Computed values

Within r2SCAN+D3(BJ), GaP (P42/mnm, #136) is found to have a maximum zone-centre phonon frequency ω_max of the modelled cell of 405.9 cm-1.